Simulation summary

compound, space group, theory, result
TaTiNb2Zn12, I4/mmm, SevenNet-0 (machine-learned potential), shear modulus (Hill average) 30.53 GPa; Young's modulus (Hill average) 84.49 GPa; highest zone-centre vibration of the computed cell 216.1 cm⁻¹; energy of mixing from TaNbZn6 and TiNbZn6 in the P4/mmm structure 0.897 meV/atom; Poisson's ratio (Hill average) 0.384; longitudinal speed of sound in a polycrystal 4.453 km/s
Ga2SiS, I-42d, PET-OMat-S (machine-learned potential), shear modulus (Hill average) 37.72 GPa; Young's modulus (Hill average) 93.50 GPa; elastic constant C11 93.17 GPa; elastic constant C12 44.22 GPa; elastic constant C13 40.85 GPa; elastic constant C33 99.98 GPa